First-principles data

Q: What does M11 give for Ga-site Pb (next to 4 P) in Ga3Al4P6As (space group R3m) (1 in 9) (remark: doubtful: the step to a band edge, which was taken from another method's bands, may not hold here)?
A: The calculated gap between the highest occupied and lowest unoccupied levels is 4.150 eV.

Q: What does hybrid DFT (HSE06) give for Si substituting for Ga in V3Ga2C (space group P4132) (1 in 8)?
A: The calculated gap between the highest occupied and lowest unoccupied levels is 0.000 eV.

Q: What does HSE12 give for P-site Pd (site 4 of 4) in β-ZnP2 (6.25% Pd) (remark: doubtful: a missing or small moment may come from starting with too little spin, or none)?
A: The calculated gap between the highest occupied and lowest unoccupied levels is 0.000 eV, the net μ_spin per cell is 0.000 μB and the maximum spin magnetic moment on a single atom is 0.000 μB.

Task: estimate the r2SCAN+SOC result for Pb substituting for Cr in C40 CrSi2 (space group P6222) (1 in 9).
Answer: calculated gap between the highest occupied and lowest unoccupied levels 0.000 eV

Q: What does AM05+U give for Ge-site Ni in chalcopyrite ZnGeAs2 (space group I-42d) (1 in 8)?
A: The calculated gap between the highest occupied and lowest unoccupied levels is 0.000 eV.

Task: estimate the DFT (r2SCAN) result for a neutral vacancy on the Mn sublattice (site 2 of 2) in SrMnBi2 (space group C2) (32-atom cell) (remark: doubtful: the moment doesn't fit the electron count, so bands are partly filled on this k-mesh).
Answer: calculated gap between the highest occupied and lowest unoccupied levels 0.000 eV

Q: What does r2SCANh give for Hg-site vanadium (site 4 of 4) in Hg7STe6 (space group I-4m2) (1 in 14) (remark: doubtful: the moment doesn't fit the electron count, so bands are partly filled on this k-mesh)?
A: The calculated gap between the highest occupied and lowest unoccupied levels is 0.000 eV, the net μ_spin per cell is 2.5 μB and the maximum spin magnetic moment on a single atom is 2.484 μB.

Q: What does HSEsol give for a neutral interstitial He atom in RbGeVCl6 (space group P312) (27-atom cell)?
A: The calculated gap between the highest occupied and lowest unoccupied levels is 1.553 eV, the net μ_spin per cell is 6 μB and the maximum spin magnetic moment on a single atom is 1.861 μB.

Q: What does hybrid DFT (HSE06) give for an ultrathin sheet of MoReS4?
A: The calculated gap between the highest occupied and lowest unoccupied levels is 1.012 eV.

Q: What does hybrid DFT (HSE06) give for Si-site B (site 6 of 6) in Si8CGe7 (space group Cm) (1 in 24)?
A: The calculated gap between the highest occupied and lowest unoccupied levels is 0.000 eV.

Task: estimate the DD-r2SCANH result for In-site Ti in InAlSe3 (space group Cc) (1 in 6).
Answer: calculated gap between the highest occupied and lowest unoccupied levels 2.192 eV, net μ_spin per cell 1 μB and maximum spin magnetic moment on a single atom 0.891 μB

Task: estimate the r2SCAN0 result for a neutral vacancy on the Sn sublattice (site 3 of 6) in Sn6GeSi5 (space group P3m1) (36-atom cell).
Answer: calculated gap between the highest occupied and lowest unoccupied levels 0.000 eV and maximum spin magnetic moment on a single atom 0.169 μB

Task: estimate the PBEsol+D3(BJ) result for Sb substituting for Te in KTlTe2 (space group I4/mcm) (1 in 16).
Answer: calculated gap between the highest occupied and lowest unoccupied levels 0.000 eV

Q: What does revPBE0 give for Al-site Pb (site 2 of 5) in GaAl5As4Sb2 (space group P3m1) (1 in 20)?
A: The calculated gap between the highest occupied and lowest unoccupied levels is 0.000 eV.

Q: What does hybrid DFT (HSE06) give for SrCuF4 (space group I4/mcm)?
A: The calculated gap between the highest occupied and lowest unoccupied levels is 5.261 eV and the maximum spin magnetic moment on a single atom is 0.824 μB.

Q: What does r2SCAN+D3(BJ) give for Hf2ZrTiAsS7 (space group P1) (close pair)?
A: The calculated gap between the highest occupied and lowest unoccupied levels is 0.134 eV.

Task: estimate the hybrid DFT (HSE06) result for a neutral In-on-P antisite (site 1 of 3) in In5AlP4Sb2 (space group Pmm2) (24-atom cell).
Answer: calculated gap between the highest occupied and lowest unoccupied levels 0.000 eV and maximum spin magnetic moment on a single atom 0.000 μB

Q: What does DD-RSH-CAM give for Mg-site Te in MgO2 (space group Pa-3) (1 in 16)?
A: The calculated gap between the highest occupied and lowest unoccupied levels is 2.340 eV, the net μ_spin per cell is 2 μB and the maximum spin magnetic moment on a single atom is 0.373 μB.

Task: estimate the hybrid DFT (HSE06) result for the neutral Cd self-interstitial in ordered CdSe0.2Te0.8 (space group I-4m2) (30-atom cell).
Answer: calculated gap between the highest occupied and lowest unoccupied levels 0.000 eV

Task: estimate the r2SCAN+D3(BJ)-ATM result for a neutral H interstitial in BaLa2RuO6 (space group R-3) (40-atom cell).
Answer: calculated gap between the highest occupied and lowest unoccupied levels 0.133 eV

Q: What does DFT (PBEsol) give for a neutral vacancy on the Ge sublattice (next to 1 Ge, 2 Si and 1 Sn) in ordered Si0.5Ge0.4Sn0.1 (space group Cm) (30-atom cell)?
A: The calculated gap between the highest occupied and lowest unoccupied levels is 0.000 eV.

Q: What does DFT (LDA) give for Ga-site Mg (site 2 of 3) in In2Ga3P3As2 (space group Cm) (1 in 9)?
A: The calculated gap between the highest occupied and lowest unoccupied levels is 0.000 eV.

Task: estimate the hybrid DFT (HSE06) result for Ta-site Sn in CuTa2O6 (space group Immm) (1 in 8).
Answer: calculated gap between the highest occupied and lowest unoccupied levels 0.000 eV, net μ_spin per cell 3 μB and maximum spin magnetic moment on a single atom 0.730 μB

Q: What does hybrid DFT (HSE06) give for Se-site As (site 1 of 2) in Ag2Ga2Se3Po (space group C2) (1 in 12)?
A: The calculated gap between the highest occupied and lowest unoccupied levels is 0.000 eV and the maximum spin magnetic moment on a single atom is 0.222 μB.

Task: estimate the r2SCAN0 result for Bi substituting for Ca in CsCaHF2 (space group P4/mmm) (1 in 6).
Answer: calculated gap between the highest occupied and lowest unoccupied levels 2.828 eV, net μ_spin per cell 1 μB and maximum spin magnetic moment on a single atom 0.187 μB

Q: What does hybrid DFT (HSE06) give for Mg-site Ta in antifluorite Mg2Ge (space group Fm-3m) (1 in 32) (remark: doubtful: the moment doesn't fit the electron count, so bands are partly filled on this k-mesh)?
A: The calculated gap between the highest occupied and lowest unoccupied levels is 0.000 eV, the net μ_spin per cell is 2.25 μB and the maximum spin magnetic moment on a single atom is 1.038 μB.

Task: estimate the DFT (PBEsol) result for a neutral P-on-Al antisite in In3AlP3As (space group Pmm2) (32-atom cell).
Answer: calculated gap between the highest occupied and lowest unoccupied levels 0.157 eV

Q: What does hybrid DFT (HSE06) give for a neutral H interstitial in MnB2SnO6 (space group R-3) (40-atom cell)?
A: The calculated gap between the highest occupied and lowest unoccupied levels is 1.333 eV, the net μ_spin per cell is 19 μB and the maximum spin magnetic moment on a single atom is 4.444 μB.

Q: What does vdW-DF-C09 give for TiPtS3Se (space group P3m1)?
A: The calculated gap between the highest occupied and lowest unoccupied levels is 0.000 eV.

Q: What does DFT (LDA) give for Ga-site Te in chalcopyrite CuGaSe2 (1 in 8)?
A: The calculated gap between the highest occupied and lowest unoccupied levels is 0.000 eV.

Q: What does hybrid DFT (HSE06) give for Cd-site Pb in chalcopyrite CdGeAs2 (1 in 8)?
A: The calculated gap between the highest occupied and lowest unoccupied levels is 0.000 eV.

Q: What does LAK give for Au substituting for Fe (site 2 of 2) in FeSi2 (space group Cmce) (1 in 8)?
A: The calculated gap between the highest occupied and lowest unoccupied levels is 0.000 eV.